At the PBE level, N2 Si1 Zn1 (R3m) (remark: without LO-TO splitting) shows a highest phonon wavenumber at q = 0 (without LO–TO splitting) of 985 cm-1.

According to rSCAN, Ge5 Pb2 Si3 (Cm) (remark: doubtful: it includes the strain energy of another functional's geometry) has a ΔEf of 0.18 eV atom⁻¹.

At the PBEsol level, Cu8 O2 S1 Se1 (F-43m) shows an electron effective mass of 0.23 m₀.

At the HSE06@PBE level, a sheet of BiBr3 shows a conduction band minimum below the vacuum level of 3.99 eV.

According to BLYP, MgCd4ZnS6 (Pm) has a calculated electronic band gap of 1.75 eV.

According to SevenNet-l3i5 (machine-learned potential), Ni3 Pd2 (I4/mmm) (remark: doubtful: it relaxed to a cell whose proportions differ from the given one's by over 8%) has a V/N of 13.5 Å^3/atom.

At the PBEsol level, the (11-20) surface of Sn2STe (R-3m) (6.4 Å film) shows a work function φ of 4.34 eV.

At the PBE level, YScAl4N6 (Cm) shows an electron effective mass of 0.77 m₀.